DFT results

[r²SCAN+SOC] GaSe in P6̄m2: undoped Seebeck coefficient (600 K) = -125 μV/K, undoped Seebeck coefficient (900 K) = -94 μV/K
[r²SCAN+SOC] TeSe₅ in C2 (remark: The undoped crystal's own electrons and holes change the coefficient by 10 μV/K or more up to 10¹⁸ per cm³ at 900 K, and the second set's often at heavier doping and lower temperature too. Those values hang on the gap, and on giving electrons and holes the same relaxation time. r2SCAN usually makes a gap too narrow. HSE06 gives these bands a gap of 1.30 eV): undoped Seebeck coefficient (best conducting, 600 K) = -86 μV/K, undoped Seebeck coefficient (second, 900 K) = -32 μV/K, undoped Seebeck coefficient (third, 900 K) = -9 μV/K
[r²SCAN+SOC] CuZrGeAs in P4/nmm (remark: The undoped crystal's own electrons and holes change the coefficient by 10 μV/K or more up to 10²¹ per cm³ at 300 K, up to 10²¹ at 600 K and up to 10²¹ at 900 K, and the second set's often at heavier doping and lower temperature too. Those values, of which some even have their sign reversed, hang on the overlap, and on giving electrons and holes the same relaxation time. r2SCAN can close a real gap): undoped Seebeck coefficient (300 K) = -8 μV/K
[r²SCAN+SOC] NiScSi₃ in Cmmm (remark: The undoped crystal's own electrons and holes change the coefficient by 10 μV/K or more up to 10²¹ per cm³ at 300 K, up to 10²¹ at 600 K and up to 10²¹ at 900 K, and the second set's often at heavier doping and lower temperature too. Those values hang on the overlap, and on giving electrons and holes the same relaxation time): undoped Seebeck coefficient (a, 300 K) = 4 μV/K, undoped Seebeck coefficient (a, 600 K) = 9 μV/K, undoped Seebeck coefficient (a, 900 K) = 13 μV/K, undoped Seebeck coefficient (b, 300 K) = -5 μV/K, undoped Seebeck coefficient (b, 600 K) = -4 μV/K, undoped Seebeck coefficient (b, 900 K) = -1 μV/K
[HSE06] TlSm₃C in Pm3̄m: undoped Seebeck coefficient (300 K) = -6 μV/K, undoped Seebeck coefficient (600 K) = 17 μV/K, undoped Seebeck coefficient (900 K) = 23 μV/K
[r²SCAN+SOC] α-ZnP2 in P43212: undoped Seebeck coefficient (a, 900 K) = -203 μV/K, undoped Seebeck coefficient (c, 900 K) = 391 μV/K
[HSE06+SOC] YAgSe2 in P-421m: undoped Seebeck coefficient (a, 900 K) = 12 μV/K
[r²SCAN+SOC] PdRb₂I₂Br₄ in I4/mmm (remark: The undoped crystal's own electrons and holes change the coefficient by 10 μV/K or more up to 10¹⁸ per cm³ at 300 K, up to 10¹⁹ at 600 K and up to 10²⁰ at 900 K, and the second set's often at heavier doping and lower temperature too. Those values, of which some even have their sign reversed, hang on the gap, and on giving electrons and holes the same relaxation time. r2SCAN usually makes a gap too narrow. HSE06 gives these bands a gap of 0.85 eV): undoped Seebeck coefficient (a, 300 K) = 69 μV/K
[HSE06+SOC] PbTlI₃ in Cmcm: undoped Seebeck coefficient (a, 900 K) = -895 μV/K, undoped Seebeck coefficient (b, 900 K) = -738 μV/K, undoped Seebeck coefficient (c, 900 K) = -350 μV/K
[HSE06+SOC] VAgBaS₄ in P2₁/m: undoped Seebeck coefficient (900 K) = 343 μV/K
[HSE06+SOC] Bi₂Ba₅OTe in P4/mmm: undoped Seebeck coefficient (300 K) = 168 μV/K, undoped Seebeck coefficient (600 K) = 99 μV/K, undoped Seebeck coefficient (900 K) = 66 μV/K
[HSE06+SOC] BaZrN2 in P4/nmm: undoped Seebeck coefficient (900 K) = -448 μV/K
[r²SCAN+SOC] BiCa₂Ba₂AsO in I4mm (remark: The undoped crystal's own electrons and holes change the coefficient by 10 μV/K or more up to 10¹⁹ per cm³ at 600 K and up to 10¹⁹ at 900 K, and the second set's often at heavier doping and lower temperature too. Those values hang on the gap, and on giving electrons and holes the same relaxation time. r2SCAN usually makes a gap too narrow. HSE06 gives these bands a gap of 0.39 eV): undoped Seebeck coefficient (a, 300 K) = -6 μV/K, undoped Seebeck coefficient (a, 600 K) = -1 μV/K
[r²SCAN+SOC] Ba2YGeS5 in Cmc21 (remark: The undoped crystal's own electrons and holes change the coefficient by 10 μV/K or more up to 10²¹ per cm³ at 300 K, up to 10²¹ at 600 K and up to 10²¹ at 900 K, and the second set's often at heavier doping and lower temperature too. Those values, of which some even have their sign reversed, hang on the overlap, and on giving electrons and holes the same relaxation time. r2SCAN can close a real gap): undoped Seebeck coefficient (300 K) = 0 μV/K
[r²SCAN+SOC] ZrInCuS₃ in Cmcm (remark: The undoped crystal's own electrons and holes change the coefficient by 10 μV/K or more up to 10¹⁸ per cm³ at 600 K and up to 10¹⁹ at 900 K, and the second set's often at heavier doping and lower temperature too. Those values hang on the gap, and on giving electrons and holes the same relaxation time. r2SCAN usually makes a gap too narrow. HSE06 gives these bands a gap of 1.14 eV): undoped Seebeck coefficient (300 K) = 241 μV/K
[HSE06+SOC] AlGeP in P3m1: undoped Seebeck coefficient (600 K) = -76 μV/K
[r²SCAN+SOC] BiCa₃Sb in Pmmn (remark: The undoped crystal's own electrons and holes change the coefficient by 10 μV/K or more up to 10¹⁸ per cm³ at 600 K and up to 10¹⁹ at 900 K, and the second set's often at heavier doping and lower temperature too. Those values hang on the gap, and on giving electrons and holes the same relaxation time. r2SCAN usually makes a gap too narrow): undoped Seebeck coefficient (900 K) = 0 μV/K
[HSE06+SOC] chalcopyrite SnBeAs₂: undoped Seebeck coefficient (600 K) = -63 μV/K
[r²SCAN+SOC] Sr4BiNTe in I4mm (remark: The undoped crystal's own electrons and holes change the coefficient by 10 μV/K or more up to 10¹⁸ per cm³ at 900 K, and the second set's often at heavier doping and lower temperature too. Those values hang on the gap, and on giving electrons and holes the same relaxation time. r2SCAN usually makes a gap too narrow. HSE06 gives these bands a gap of 0.94 eV): undoped Seebeck coefficient (c, 600 K) = 9 μV/K
[r²SCAN+SOC] ZrCu₂Se₂S in C2/m (remark: The undoped crystal's own electrons and holes change the coefficient by 10 μV/K or more up to 10¹⁸ per cm³ at 600 K and up to 10¹⁹ at 900 K, and the second set's often at heavier doping and lower temperature too. Those values hang on the gap, and on giving electrons and holes the same relaxation time. r2SCAN usually makes a gap too narrow): undoped Seebeck coefficient (third, 300 K) = 179 μV/K, undoped Seebeck coefficient (third, 600 K) = 89 μV/K, undoped Seebeck coefficient (third, 900 K) = 104 μV/K
[r²SCAN+SOC] BeP₂ in P2₁/c: undoped Seebeck coefficient (best conducting, 900 K) = -4 μV/K
[HSE06+SOC] SnAs₄Te₇ in P3̄m1: undoped Seebeck coefficient (a, 300 K) = -57 μV/K, undoped Seebeck coefficient (a, 600 K) = -12 μV/K, undoped Seebeck coefficient (a, 900 K) = -30 μV/K, undoped Seebeck coefficient (c, 300 K) = 520 μV/K, undoped Seebeck coefficient (c, 600 K) = 312 μV/K
[HSE06+SOC] LaTe₃ in Cmcm: undoped Seebeck coefficient (300 K) = 0 μV/K, undoped Seebeck coefficient (600 K) = 0 μV/K, undoped Seebeck coefficient (900 K) = -1 μV/K
[HSE06+SOC] half-Heusler FeTaSb in F4̄3m: undoped Seebeck coefficient (900 K) = -147 μV/K